Computed values

We ran PBEsol on a (110)-oriented surface of FePdNi4 in C2/m (6.4 Å film) and found that its surface formation energy is 2.56 J/m^2.

We ran MACE-MPA-0 (machine-learned potential) on a (100)-oriented surface of Fe2Co5Ge in Pbam (4.9 Å film) and found that its surface formation energy is 2.13 J/m^2.

We ran HISS on the (010) surface of In5As2Sb3 in Imm2 (11.2 Å film) (remark: doubtful: it includes the strain energy of another functional's geometry) and found that its surface formation energy is 0.48 J/m^2.

We ran LDA on the (010) surface of PbCd3S4 in Cm (10.5 Å film) (remark: doubtful: it includes the strain energy of another functional's geometry) and found that its surface formation energy is 0.43 J/m^2.

We ran PBEsol on a (100)-oriented surface of Ti4Nb4Zn in I4/mmm (4.7 Å film) and found that its surface formation energy is 2.23 J/m^2.

We ran r2SCAN+SOC on a (100)-oriented surface of RuSnSe in P2_1/c (11.8 Å film) (remark: doubtful: it includes the strain energy of another functional's geometry) and found that its surface formation energy is 0.81 J/m^2.

When a (100)-oriented surface of In2Ga3P5 in I-4m2 (5.9 Å film) is calculated with r2SCAN, the surface formation energy is 0.86 J/m^2.

We ran r2SCAN+rVV10 on a (110)-oriented surface of MoNiCu2 in P4mm (7.3 Å film) and found that its surface formation energy is 2.59 J/m^2.

When a (11-20)-oriented surface of SmTlSe2 in R-3m (4.2 Å film) is calculated with mBEEF (remark: doubtful: it includes the strain energy of another functional's geometry), the surface formation energy is 0.37 J/m^2.

We ran PET-OMat-S (machine-learned potential) on a (110)-oriented surface of Ru4PdSi5 in P4/mmm (8.3 Å film) and found that its surface formation energy is 1.16 J/m^2.

We ran MACE-MPA-0 (machine-learned potential) on a (100)-oriented surface of orthorhombic CaPbO3 (8.9 Å film) and found that its surface formation energy is 0.91 J/m^2.

We ran r2SCAN on a (11-20)-oriented surface of Pb2SnS2Se in P-3m1 (8.4 Å film) and found that its surface formation energy is 0.20 J/m^2.

We ran BLYP on the (101) surface of RuNi2Al3 in P4/mmm (11.2 Å film) (remark: doubtful: it includes the strain energy of another functional's geometry) and found that its surface formation energy is 1.89 J/m^2.

We ran r2SCAN+D3(BJ) on a (010)-oriented surface of LaY2ScO6 in Cm (3.7 Å film) and found that its surface formation energy is 1.22 J/m^2.

When a (100)-oriented surface of K2NaNbO4 in I-4 (5.7 Å film) is calculated with SevenNet-l3i5 (machine-learned potential), the surface formation energy is 0.21 J/m^2.

When the (110) surface of TiAgCuAl in P4mm (4.0 Å film) is calculated with TM (remark: doubtful: it includes the strain energy of another functional's geometry), the surface formation energy is 1.88 J/m^2.